Calculated properties

Compound, Space group, System, Functional, Remark, Result
TeAsI, "P3m1, No. 156", -, r2SCAN+D3(BJ), -, hole effective mass (harmonic mean over directions) 0.510 mₑ
C₆H₆IP, "P2₁/m, No. 11", at 2 GPa, DFT-LDA, -, hole effective mass (harmonic mean over directions) 1.921 mₑ
CdPbF₄, "P4/mmm, No. 123", at 15 GPa, r²SCAN, -, hole effective mass (harmonic mean over directions) 2.127 mₑ
C₈H₈N₂O₂, "C2/c, No. 15", -, rVV10, doubtful, hole effective mass (harmonic mean over directions) 3.830 mₑ
HfIn₂MgO₆, "R3̄, No. 148", -, r²SCAN, -, hole effective mass (harmonic mean over directions) 1.649 mₑ; Poisson's ratio (Hill) 0.270; longitudinal wave speed cL in a polycrystal 5.900 km s⁻¹; transverse elastic wave velocity in the polycrystal 3.311 km s⁻¹; elastic-constant Debye temperature TD 474.3 K
C₉H₁₄Br₆N₂O₄, "P2₁, No. 4", on the lattice of C9H14Cl6N2O4, rVV10, doubtful, hole effective mass (harmonic mean over directions) 6.464 mₑ
rhombohedral boron nitride, -, at 3 GPa, rVV10, doubtful, hole effective mass (harmonic mean over directions) 0.918 mₑ
C8H6O2, P21/c, -, TASK, doubtful, hole effective mass (harmonic mean over directions) 5.241 mₑ
SnZnS₃, "R3̄, No. 148", -, BEEF-vdW, -, hole effective mass (harmonic mean over directions) 0.557 mₑ
W3Se2Te4, P3m1, "+1.6% uniaxial strain along [1-100], other dimensions held", DFT-LDA, doubtful: the gap is so narrow that the bands may be inverted, hole effective mass (harmonic mean over directions) 0.634 mₑ
Mo₂HfS₈, "P3̄m1, No. 164", -, rVV10, -, hole effective mass (harmonic mean over directions) 0.700 mₑ
BiBaK, "F4̄3m, No. 216", -, LAK, doubtful, hole effective mass (harmonic mean over directions) 1.102 mₑ
YDS, "Fd3̄m, No. 227", -1% uniaxial strain along [110], mTASK, doubtful, hole effective mass (harmonic mean over directions) 1.566 mₑ
ZnMgO₂, "P3m1, No. 156", -3% uniaxial strain along [11-20], r²SCAN, doubtful, hole effective mass (harmonic mean over directions) 0.895 mₑ
half-Heusler PtTiGe, "F4̄3m, No. 216", +3.6% shear strain between [001] and [110], MS2, -, hole effective mass (harmonic mean over directions) 0.642 mₑ
C₁₀H₂₀MgO₁₂, "P1̄, No. 2", -, DFT-LDA, doubtful, hole effective mass (harmonic mean over directions) 4.322 mₑ
C₂N₄O₄Se₃, "C2/c, No. 15", on the lattice of C2N4O4S3, r²SCAN, -, hole effective mass (harmonic mean over directions) 3.814 mₑ
MgSrS₂O₈, "R3̄, No. 148", -, PBEsol+D3(BJ), -, hole effective mass (harmonic mean over directions) 2.865 mₑ
FePb₂H₆, "Fm3̄m, No. 225", -, optPBE-vdW, doubtful, hole effective mass (harmonic mean over directions) 4.328 mₑ
spinel cadmium gallium oxide, -, at 4 GPa, WC+SOC, -, hole effective mass (harmonic mean over directions) 1.354 mₑ
YOF, P63/mmc, -, GGA-PBEsol, doubtful, hole effective mass (harmonic mean over directions) 3.117 mₑ
Sc₂Se₂Te, "Immm, No. 71", -0.5% biaxial strain in the (001) plane, mBJ, -, hole effective mass (harmonic mean over directions) 0.282 mₑ
C₅H₆N₂O₅, "P1̄, No. 2", at 3 GPa, DFT-LDA, -, hole effective mass (harmonic mean over directions) 1.909 mₑ
CaTl2Se2O8, R-3m, on the lattice of SrTl2Se2O8, GGA-PBEsol, doubtful, hole effective mass (harmonic mean over directions) 1.874 mₑ